Simulation summary

Task: estimate the ωB97M-V//ωB97X-D3(BJ) result for the gas-phase ion-pair formation e⁻ + InMe(OH) → In(OH)⁺ + CH3⁻ + e⁻ (remark: not checked against measurements).
Answer: thermochemical threshold at 0 K 9.71 eV

Q: What does HSE06 on r2SCAN+rVV10 geometries give for polar orthorhombic (Pca21) HfO2 with La on 6.25% of the cation sites and compensating vacancies on 1.56% of the O sites, with the dopants filling adjacent cation planes in turn, normal to the polar phase's c axis (stress-free, Hf30La2O63 cell, uniform polarization reversal with oxygen crossing the cation planes, through Pbcm)?
A: The computed bandgap energy (at the transition state) is 4.74 eV.

Task: estimate the r2SCAN with semicore states result for an O atom (bonded to 2 In and 1 Zn at 1.89 to 2.05 Å) in amorphous mixed oxide of indium, gallium and zinc in the atomic proportions 2:2:1 (no defects, quench #2) (remark: such values missed their lab check; a learned potential made the glass).
Answer: ¹⁷O quadrupolar coupling constant C_Q 4.83 MHz

Q: What does transition-state theory on r2SCAN+rVV10 give for the reaction O-[C4H12NSi]* + MoCp2H2 → O-MoH(C5H5)2* + [C4H12NSi]H (MoCp2H2 = bis(cyclopentadienyl)dihydridomolybdenum) at a full inhibitor layer of bis(dimethylamino)dimethylsilane (bound by SiMe2(NMe2)2 + H* → SiC4H12N* + C2H7N; 2.1 per nm²) on amorphous SiO2 with 4.1 OH per nm² (1.45 nm² cell, gas at 10 Pa) (remark: not checked against measurements; from a constrained structure, not a true saddle; one patch of a glass that a learned potential made; the slab has a lower form; with estimated vibrations)?
A: The log10 of the prefactor of the reaction from the adsorbed state in s⁻¹ at 250 °C is 12.7 and the log k (base 10, k in s⁻¹) for the surface reaction from the adsorbed state at 250 °C is -24.9.

Task: estimate the DFT-r2SCAN result for Sc interstitial in a-Al2O3 (averaged over cells with only the lowest-energy site of each counted) (remark: not checked against measurements; a learned potential made the glass; charge or spin leaves the guest in some cells).
Answer: (3+/+) thermodynamic transition level above the valence band edge 3.28 eV and (+/0) thermodynamic transition level above the valence band edge 4.33 eV

Q: What does rev-vdW-DF2//r2SCAN+rVV10 give for the etch step *In + *OH + HF(g) → *In-F + H2O(g) (HF turning OH into H2O, with its F going to In; once the site has reacted with 1 HF) on bare amorphous InGaZnO4 (1.16 nm² cell) (remark: not checked against measurements; one patch of a glass that a learned potential made)?
A: The Ea from the adsorbed state is 0.23 eV, the transition state energy with respect to the separated reactants is -0.17 eV, the backward barrier from the adsorbed product state is 0.17 eV and the overall barrier height with desorption, max(Ej − Ei) for state j after state i is 0.39 eV.

Q: What does RPBE//rev-vdW-DF2 give for the reaction Ti(N(CH3)2)2Cl* + Al(CH3)3Cl* → Ti(N(CH3)2)2(CH3)Cl* + Al(CH3)2Cl* on Al-terminated γ-TiAl(110) (remark: this method puts whole depositions too far uphill)?
A: The ΔE_rxn (species adsorbed separately) is 0.04 eV.

Q: What does DFT (LDA) give for Ni-doped tetragonal (P42/nmc) Hf0.5Zr0.5O2 with Ni on 9.38% of cation sites and compensating vacancies on 4.69% of O sites (cell and ions relaxed to zero stress, single Zr15Hf14Ni3O61 SQS cell) (remark: not checked against measurements; the tetragonal cell is distorted, and is tetragonal only on average)?
A: The shortest lattice parameter of the pseudocubic cell is 4.999 angstrom, the length of the middle pseudocubic axis is 5.006 angstrom and the longest pseudocubic lattice parameter is 5.059 angstrom.

Q: What does HSE06 (partly with r2SCAN force constants) + T-matrix and Boltzmann transport give for Pd on C's site in C in Fd-3m (charge +2, no free-carrier scattering, 1e20 defects/cm³) (remark: the same calculation in r2SCAN missed its lab check on dopants that give free carriers; from a small supercell, whose images affect the defect strongly)?
A: The avg. phonon-defect scattering rate (ΔIFC only, f = 4 THz) is 0.25 ns⁻¹, the avg. phonon-defect scattering rate (ΔIFC only, f = 6 THz) is 1.4 ns⁻¹, the avg. phonon-defect scattering rate (ΔIFC only, f = 8 THz) is 5.9 ns⁻¹, the avg. phonon-defect scattering rate (ΔIFC only, f = 12 THz) is 200 ns⁻¹, the avg. phonon-defect scattering rate (ΔIFC only, f = 16 THz) is 110 ns⁻¹ and the avg. phonon-defect scattering rate (ΔIFC only, f = 24 THz) is 100 ns⁻¹.

Task: estimate the RPBE//r2SCAN+rVV10 result for the reaction InCH3(g) → InCH3* (adsorption of a growth species) on H-covered AlN(0001) surface with (2×2) periodicity and N adatoms (1.00 nm² simulation cell) (remark: not checked against measurements; a bond of the slab itself opens).
Answer: Ead (< 0 for a bound adsorbate) -0.70 eV

Q: What does transition-state theory on optB88-vdW//r2SCAN+rVV10 (no better than guessing on published processes) give for the initial uptake of bis(ethylcyclopentadienyl)ruthenium after the inhibitor trimethoxy(propyl)silane (100 Pa; a layer with a one-molecule gap in each cell wherever it stays) on amorphous WO3 with 4.1 OH per nm² (a model of tungsten's native oxide) versus methylated amorphous SiO2 (a model of SiOCH), with 2.8 Si-CH3 and 1.4 OH per nm² (precursor at 10 Pa) (remark: r2SCAN+rVV10 missed its lab check on sticking probabilities; first steps on ideal surfaces, not a film's selectivity; one patch of a glass that a learned potential made; the limits are for a further step that takes 1 s or no time; the slab may have a lower form; this approach missed its lab check on selectivity; uptake on SiOCH may be too high; uptake on oxidised W is rough)?
A: The lower bound of log10 of the oxidized-W-to-SiOCH uptake-rate ratio at 150 °C is 6.7 and the upper limit of lg(R_W,ox/R_SiOCH) at T = 150 °C is 18.1.

Task: estimate the ωB97X-D3(BJ) result for gaseous SnHBr (name: bromohydridotin).
Answer: ω_harm (mode 1 of 3, numbered by increasing wavenumber) 258 cm-1, ω_harm (mode 2 of 3, numbered by increasing wavenumber) 603 cm-1 and ω_harm (mode 3 of 3, numbered by increasing wavenumber) 1772 cm-1

Q: What does r2SCAN+rVV10 give for a tetragonal P4mm PbTiO3(001) ferroelectric capacitor with Al(001) electrodes under short-circuit boundary conditions (17 cation planes thick, ending in TiO2, fcc Al strained to fit the film, abrupt single-domain model) (remark: not checked against measurements; sensitive to the k-mesh; carriers spilled into the film in r2SCAN+rVV10, so barriers and fields reflect a pinned band edge, not the interface)?
A: The through-thickness electric field in the film (positive along P, negative against it) is -0.5 MV/cm.

Task: estimate the r2SCAN+rVV10 result for Ruddlesden-Popper Sr2ZrO4 ((001) film at -2% biaxial strain, space group Pbca) (remark: not checked against measurements).
Answer: mean strontium–ligand distance 2.594 angstrom, minimum bond length around Sr 2.439 angstrom, effective coordination number (ECN) of strontium 6, maximum atomic displacement of Sr relative to its ideal position 0.18 angstrom, mean zirconium–ligand distance 2.087 angstrom and minimum bond length around Zr 2.072 angstrom

Q: What does r2SCAN+rVV10 give for one H2O molecule in Si30C10O55H30 model of organosilicate glass (SiCOH) with a methyl-to-silicon ratio of 1:3 (static structure, most stable location in one simulation box, center-to-nearest-atom distance in undisturbed glass: 2.47 Å, shortest contact: H···O 1.90 Å) (remark: the glass is a bond-switching model)?
A: The highest harmonic frequency of the guest (host atoms fixed) is 3780 cm-1, the 2nd highest harmonic frequency of the guest (host atoms fixed) is 3680 cm-1, the 3rd largest harmonic wavenumber of the guest species with the host immobilized is 1640 cm-1, the 4th highest guest harmonic frequency in the frozen-host approximation is 510 cm-1, the 5th highest guest harmonic frequency in the frozen-host approximation is 390 cm-1 and the 6th highest guest harmonic frequency in the frozen-host approximation is 370 cm-1.

Q: What does rev-vdW-DF2//r2SCAN+rVV10 give for the removal of one surface atom as AlBr3(g) on Al2O3 (amorphous, OH-terminated, rearranged) with Br substituted for OH at an areal density of 5.4 nm⁻² (in-plane supercell area: 1.11 nm2) (remark: not checked against measurements; a rebuilt layer, which a real surface needn't reach; an upper bound; one patch of a glass that a learned potential made)?
A: The lowest removal energy found among the sites, with any ligands supplied by the surface is 4.68 eV.

Task: estimate the DFT-r2SCAN result for wurtzite Al0.67Sc0.33N with hafnium substituted on 6.25% of cation sites and a compensating cation-vacancy concentration of 2.08% of cation sites (cell and ions relaxed to zero stress, single Al28Sc16Hf3N48 SQS cell) (remark: the same calculation in r2SCAN+rVV10 missed its lab check).
Answer: high-frequency relative permittivity ε∞ perpendicular to c 5.13 and εzz^∞ (z ∥ c) 5.42

Q: What does r2SCAN-D4//ωB97X-D3(BJ) give for gaseous Sb(SiH3)2⁺ (singlet, cation of: bis(silyl)antimony)?
A: The electronic energy difference (triplet minus singlet) is 0.06 eV.

Q: What does r2SCAN+rVV10 give for zinc blende GaN co-doped with 12.5% Zn and 12.5% Si on the cation sites (cell and ions relaxed to zero stress, single Ga36Zn6Si6N48 SQS cell) (remark: not checked against measurements)?
A: The unit-cell parameter a is 4.456 angstrom.

Q: What does harmonic transition-state theory on r2SCAN+rVV10//rev-vdW-DF2 give for H2O(a) → OH(a) + H(a) on Si-terminated t-MoSi2(112) predosed to a coverage of 12.1 O atoms/nm² (periodic surface cell of 1.24 square nanometres) (remark: the same calculation in rev-vdW-DF2 missed its lab check on clean surfaces' barriers; the surface itself rearranges; the layer has a lower arrangement that the search missed; may include a further rebuilding of the surface)?
A: The log10 of the forward rate constant in s⁻¹ at 200 °C is 7.7, the log10 of the forward rate constant in s⁻¹ at 300 °C is 8.5 and the log10 of the forward rate constant in s⁻¹ at 400 °C is 9.2.

Task: estimate the LAK on r2SCAN geometries result for a Ga atom (neighbours O at 1.85, 1.89, 2.01 and 2.16 Å; nearest metal In at 3.00 Å; 1.78 Å from the defect) with the most spin in its sphere at an O vacancy (charge +1; the missing O was bonded to 1 In, 1 Ga and 1 Zn; nearest metals Ga at 1.8 Å, In at 2.3 Å, Zn at 2.6 Å, Ga at 3.4 Å and Zn at 3.5 Å) in amorphous mixed oxide of indium, gallium and zinc in the atomic proportions 2:1:1 (remark: a learned potential made the glass; it may ionize in a larger cell; this form is never the stable one in HSE06).
Answer: local s spin magnetization inside the PAW sphere 0.096 electrons, on-site p spin magnetisation within the PAW radius 0.081 electrons and d contribution to the atomic spin moment inside the PAW sphere 0.001 electrons

Q: What does DFT-r2SCAN give for an O atom (bonded to 1 Ga and 3 Zn; 2.60 Å from the defect) at an O vacancy (charge +2; the missing O was bonded to 1 Ga and 3 Zn; nearest metals Ga at 2.1 Å, Zn at 2.2 Å, Zn at 2.4 Å, Zn at 3.1 Å and Zn at 3.1 Å) in amorphous Ga-Zn oxide (Ga:Zn = 1:2) (remark: not checked against measurements; a learned potential made the glass; without the cell's charged background, about 0.2 eV higher per unit of positive charge; with the core hole its sign may differ)?
A: The initial-state O 1s core-level binding energy shift relative to the O average in the defect-free film is 0.65 eV and the initial-state oxygen 1s core-electron binding energy minus that of the same atom without the defect is 0.48 eV.

Task: estimate the r2SCAN+rVV10 result for polar orthorhombic (Pca21) ZrO2 with La on 6.25% of the cation sites, Ti on 3.12% of the cation sites and compensating vacancies on 1.56% of the O sites (stress-free, one quasi-random Zr29La2TiO63 cell, uniform polarization reversal with the polar and spacer layers swapping roles).
Answer: anion switching displacement relative to the cations (mean) 0.519 angstrom and anion effective charge Z_eff averaged over its displacement -1.97 e

Q: What does PBE0-D3(BJ)/SMD//B3LYP-D4 give for the aqueous reaction HF + In(OH)2(OIn(OH)2(H2O))(H2O) → InF(OH)2(H2O) + In(OH)3(H2O) (undissociated molecules at 1 mol/L in pure water, no explicit solvent) (remark: checked against only a few measurements; the continuum hydrates HF too weakly)?
A: The ΔG at 25 °C is -5.7 kJ mol⁻¹.